{"compound": "ordered Hf₀.₅Ti₂.₅Sn₂", "space_group": "P4/m, tetragonal", "system": "(001) in-plane biaxial strain of +1.5%", "method": "DFT-LDA", "mean density of states in a window of roughly ±0.2 eV centred on E_F [states/eV per atom]": 0.993}